Relaxed structures from a DFT study of these cases:
- the reaction Ru(tmm)(CO)3 → Ru(tmm)(CO)2* + CO* (Ru(tmm)(CO)3 = tricarbonyl(trimethylenemethane)ruthenium) at a full inhibitor layer of (dimethylamino)dimethyl(3,3,3-trifluoropropyl)silane (bound by SiMe2(C2H4CF3)(NMe2) → SiC7H15NF3* + ½ H2; 1.9 per nm²) on bare Ru(0001)
- the reaction Ru(tmm)(CO)3 → C7H5O3Ru* + H* (by C-H scission; Ru(tmm)(CO)3 = tricarbonyl(trimethylenemethane)ruthenium) at a full inhibitor layer of (dimethylamino)dimethyl(3,3,3-trifluoropropyl)silane (bound by SiMe2(C2H4CF3)(NMe2) → SiC7H15NF3* + ½ H2; 1.9 per nm²) on bare Ru(0001)
- tricarbonyl(trimethylenemethane)ruthenium adsorbed on a full inhibitor layer of (dimethylamino)dimethyl(3,3,3-trifluoropropyl)silane (bound by SiMe2(C2H4CF3)(NMe2) → SiC7H15NF3* + ½ H2; 1.9 per nm²), less one molecule per cell, on bare Ru(0001)

They can include metastable forms and reference structures, such as a clean host or a free molecule. Learned potentials proposed many of the starting structures, and made any amorphous part.

A slab (C14F6H30N2Ru100Si2), relaxed in r2SCAN+rVV10 with the first 50 atoms held:
154
Lattice="13.485 0 0 -6.7425 11.6784 0 0 0 25" pbc="T T F"
Ru 0 1.557 6
Ru 2.697 1.557 6
Ru 5.394 1.557 6
Ru 8.091 1.557 6
Ru 10.788 1.557 6
Ru -1.349 3.893 6
Ru 1.348 3.893 6
Ru 4.045 3.893 6
Ru 6.742 3.893 6
Ru 9.439 3.893 6
Ru -2.697 6.229 6
Ru 0 6.229 6
Ru 2.697 6.229 6
Ru 5.394 6.229 6
Ru 8.091 6.229 6
Ru -4.046 8.564 6
Ru -1.349 8.564 6
Ru 1.348 8.564 6
Ru 4.045 8.564 6
Ru 6.742 8.564 6
Ru -5.394 10.9 6
Ru -2.697 10.9 6
Ru 0 10.9 6
Ru 2.697 10.9 6
Ru 5.394 10.9 6
Ru 1.348 0.779 8.126
Ru 4.045 0.779 8.126
Ru 6.742 0.779 8.126
Ru 9.439 0.779 8.126
Ru 12.136 0.779 8.126
Ru 0 3.114 8.126
Ru 2.697 3.114 8.126
Ru 5.394 3.114 8.126
Ru 8.091 3.114 8.126
Ru 10.788 3.114 8.126
Ru -1.349 5.45 8.126
Ru 1.348 5.45 8.126
Ru 4.045 5.45 8.126
Ru 6.742 5.45 8.126
Ru 9.439 5.45 8.126
Ru -2.697 7.786 8.126
Ru 0 7.786 8.126
Ru 2.697 7.786 8.126
Ru 5.394 7.786 8.126
Ru 8.091 7.786 8.126
Ru -4.046 10.121 8.126
Ru -1.349 10.121 8.126
Ru 1.348 10.121 8.126
Ru 4.045 10.121 8.126
Ru 6.742 10.121 8.126
Ru 2.698 1.553 10.221
Ru 5.394 1.558 10.245
Ru 8.092 1.554 10.249
Ru 10.787 1.561 10.248
Ru 9.439 3.895 10.246
Ru -2.709 6.224 10.233
Ru 2.698 6.235 10.249
Ru -1.342 8.578 10.248
Ru -5.396 10.899 10.248
Ru 2.696 10.902 10.247
Ru 0.005 1.567 10.259
Ru -1.339 3.888 10.272
Ru 1.344 3.882 10.253
Ru 4.046 3.882 10.252
Ru 6.741 3.896 10.25
Ru -0.009 6.232 10.253
Ru 5.395 6.231 10.26
Ru 8.087 6.23 10.259
Ru -4.055 8.564 10.256
Ru 1.348 8.562 10.253
Ru 4.041 8.563 10.26
Ru 6.74 8.566 10.255
Ru -2.694 10.898 10.254
Ru -0.001 10.904 10.254
Ru 5.392 10.904 10.259
Ru 1.37 0.76 12.28
Ru 4.053 0.777 12.289
Ru 6.746 0.786 12.301
Ru 9.437 0.782 12.303
Ru 12.119 0.775 12.3
Ru 2.712 3.147 12.33
Ru 5.432 3.097 12.3
Ru 8.104 3.117 12.293
Ru 10.771 3.09 12.293
Ru 4.062 5.43 12.326
Ru 6.735 5.414 12.294
Ru -1.364 5.469 12.296
Ru 1.365 5.463 12.309
Ru -2.682 7.789 12.305
Ru 0.025 7.811 12.296
Ru 2.689 7.82 12.307
Ru 5.362 7.804 12.298
Ru -1.337 10.138 12.302
Ru 1.351 10.118 12.306
Ru 4.038 10.127 12.299
Ru -4.032 10.157 12.289
Ru 6.721 10.155 12.288
Ru -0.001 3.079 12.416
Ru 9.46 5.477 12.356
Ru 8.039 7.802 12.384
C 2.593 4.464 14.034
C -3.067 6.404 14.078
H 1.791 5.281 14.2
H -2.709 7.511 14.176
H 3.512 4.936 14.463
H -2.217 5.87 14.529
N 7.944 7.868 14.699
H -5.747 9.969 14.729
H 2.469 0.846 14.783
N 0.144 2.986 14.761
H 5.927 8.489 14.813
H -4.068 9.402 14.811
H 0.149 0.859 14.853
H -1.726 3.909 14.944
H 7.345 4.769 14.888
H 6.154 6.732 14.883
H 12.036 1.611 14.951
H 9.446 3.507 15.035
H -0.35 5.031 15.031
H 4.738 1.715 15.077
C 6.565 7.688 15.21
C -5.087 9.202 15.154
C -0.402 1.704 15.265
Si 1.881 3.23 15.26
C -0.713 4.045 15.331
Si 9.035 6.555 15.314
F 7.219 2.248 15.528
C 2.636 1.543 15.616
C 8.038 5.015 15.703
F -2.352 10.878 15.715
C 4.121 1.547 15.969
C 8.936 3.807 15.961
H -5.114 9.286 16.248
H 6.539 7.742 16.308
H -0.37 1.667 16.363
C 8.16 2.604 16.423
H -0.739 3.988 16.427
H 2.067 1.163 16.474
C 4.554 0.234 16.57
F 8.96 1.539 16.613
H 7.437 5.226 16.595
H 4.382 2.318 16.699
H 9.696 4.003 16.723
H -3.063 7.976 16.846
F 5.843 0.24 16.939
C 1.896 4.086 16.935
H 1.491 5.098 16.896
C -3.72 7.11 16.952
H 2.932 4.168 17.277
H -3.118 6.297 17.37
F 7.518 2.832 17.593
H 1.35 3.525 17.699
H 8.999 7.353 17.693
F -2.908 11.604 17.679

A slab (C21F6H36N2O3Ru101Si2), relaxed in r2SCAN+rVV10 with the first 50 atoms held:
171
Lattice="13.485 0 0 -6.7425 11.6784 0 0 0 25" pbc="T T F"
Ru 0 1.557 6
Ru 2.697 1.557 6
Ru 5.394 1.557 6
Ru 8.091 1.557 6
Ru 10.788 1.557 6
Ru -1.349 3.893 6
Ru 1.348 3.893 6
Ru 4.045 3.893 6
Ru 6.742 3.893 6
Ru 9.439 3.893 6
Ru -2.697 6.229 6
Ru 0 6.229 6
Ru 2.697 6.229 6
Ru 5.394 6.229 6
Ru 8.091 6.229 6
Ru -4.046 8.564 6
Ru -1.349 8.564 6
Ru 1.348 8.564 6
Ru 4.045 8.564 6
Ru 6.742 8.564 6
Ru -5.394 10.9 6
Ru -2.697 10.9 6
Ru 0 10.9 6
Ru 2.697 10.9 6
Ru 5.394 10.9 6
Ru 1.348 0.779 8.126
Ru 4.045 0.779 8.126
Ru 6.742 0.779 8.126
Ru 9.439 0.779 8.126
Ru 12.136 0.779 8.126
Ru 0 3.114 8.126
Ru 2.697 3.114 8.126
Ru 5.394 3.114 8.126
Ru 8.091 3.114 8.126
Ru 10.788 3.114 8.126
Ru -1.349 5.45 8.126
Ru 1.348 5.45 8.126
Ru 4.045 5.45 8.126
Ru 6.742 5.45 8.126
Ru 9.439 5.45 8.126
Ru -2.697 7.786 8.126
Ru 0 7.786 8.126
Ru 2.697 7.786 8.126
Ru 5.394 7.786 8.126
Ru 8.091 7.786 8.126
Ru -4.046 10.121 8.126
Ru -1.349 10.121 8.126
Ru 1.348 10.121 8.126
Ru 4.045 10.121 8.126
Ru 6.742 10.121 8.126
Ru 2.697 1.55 10.22
Ru 5.393 1.563 10.244
Ru 8.092 1.564 10.248
Ru 9.437 3.9 10.234
Ru 2.684 6.223 10.229
Ru 1.349 8.576 10.206
Ru -0.015 10.896 10.223
Ru 2.695 10.893 10.237
Ru 0.013 1.558 10.261
Ru 10.792 1.567 10.251
Ru -1.338 3.89 10.261
Ru 1.344 3.875 10.265
Ru 4.045 3.876 10.259
Ru 6.744 3.897 10.256
Ru -2.699 6.227 10.25
Ru 0.015 6.249 10.273
Ru 5.4 6.229 10.254
Ru 8.09 6.235 10.258
Ru -4.051 8.555 10.262
Ru -1.332 8.564 10.254
Ru 4.036 8.567 10.264
Ru 6.749 8.565 10.266
Ru -5.399 10.896 10.255
Ru -2.697 10.898 10.261
Ru 5.378 10.9 10.276
Ru 1.375 0.76 12.289
Ru 4.071 0.779 12.288
Ru 6.715 0.799 12.28
Ru 9.446 0.831 12.315
Ru 12.155 0.785 12.291
Ru 2.701 3.142 12.342
Ru 5.423 3.088 12.293
Ru 8.086 3.117 12.284
Ru 10.778 3.127 12.266
Ru 1.373 5.412 12.308
Ru 4.089 5.405 12.278
Ru 6.74 5.429 12.299
Ru -1.344 5.452 12.279
Ru 9.462 5.472 12.347
Ru -2.669 7.793 12.279
Ru 5.414 7.794 12.291
Ru -4.034 10.145 12.296
Ru 6.718 10.148 12.293
Ru -1.351 10.163 12.297
Ru 1.306 10.152 12.325
Ru -0.021 3.074 12.404
Ru 2.76 7.719 12.358
Ru 8.085 7.82 12.389
Ru 4.068 10.104 12.411
Ru 0.007 7.828 12.581
C 2.626 10.83 13.815
C 2.493 4.238 14.166
C 3.404 7.535 14.244
H 1.792 5.139 14.256
C -0.604 7.858 14.315
O 9.481 0.269 14.388
C 9.872 5.718 14.438
H -4.49 9.995 14.453
H 3.428 4.616 14.607
H 6.425 5.467 14.592
Ru 2.079 8.994 14.582
H 1.763 0.712 14.671
H 4.179 1.197 14.721
N -0.078 3.009 14.704
H 8.097 3.556 14.703
H -1.778 4.213 14.682
H -2.666 6.22 14.664
N 8.117 8.076 14.673
H -0.431 0.909 14.797
H 11.597 1.922 14.848
H 9.971 4.701 14.826
H -3.321 8.671 14.805
H 6.633 9.591 14.752
H -0.28 5.122 14.925
O 4.173 6.853 14.867
H 6.025 7.938 14.987
C -4.319 9.054 15.019
C -0.849 1.841 15.188
C -0.811 4.201 15.177
C 6.85 8.612 15.206
Si 1.625 3.075 15.339
H 6.516 3.211 15.374
Si 8.542 6.472 15.439
O -1.145 7.819 15.358
C 2.161 1.275 15.534
C 7.41 3.82 15.524
C 7.057 5.312 15.491
C 3.635 0.911 15.636
H -2.971 11.511 15.757
H -4.367 9.328 16.082
H 1.175 11.198 16.106
H -0.059 9.828 16.245
C 0.976 10.136 16.169
H 3.595 10.67 16.242
H -0.86 1.8 16.286
H -0.981 4.169 16.26
H 6.385 5.555 16.321
H 6.915 8.755 16.294
C 3.326 9.622 16.291
H 1.628 0.89 16.412
C 1.723 7.869 16.495
H 4.123 8.917 16.499
F 4.481 2.911 16.573
H 0.705 7.517 16.593
C 1.99 9.261 16.65
H 2.517 7.162 16.702
C 4.362 1.569 16.769
F 8.202 1.976 16.752
C 8.06 3.312 16.782
F 5.607 1.088 16.903
F 9.311 3.814 16.968
H 1.211 4.867 17.027
C 1.527 3.823 17.056
C 9.067 6.901 17.19
H -3.416 7.336 17.205
H 2.502 3.788 17.541
H 0.827 3.276 17.694
H 8.385 7.606 17.673
H 9.089 6.003 17.807
F 7.357 3.621 17.89
F 3.742 1.41 17.956
